First-principles data

## HfPtS4 (space group P2/m), +0.8% strain applied along the [001] axis
LDA results
computed lowest direct band-gap energy E_dir: 0.802 eV

## ZrMoRu2N2 (space group P4mm)
PBE results
atomic volume: 12.9 Å^3/atom

## CdZnSe2 (space group P3m1)
r2SCAN results
orientationally averaged effective hole mass (harmonic average): 0.302 m0

## Fe2OS (space group P-6m2), under 10 GPa pressure
PBEsol results
unit-cell edge length a: 2.910 Å
unit cell dimension c: 5.287 Å
crystal density: 6.841 g cm⁻³
average nearest-neighbour interatomic distance: 2.128 Å
average Fe-site bond length (6 nearest neighbors): 2.138 Å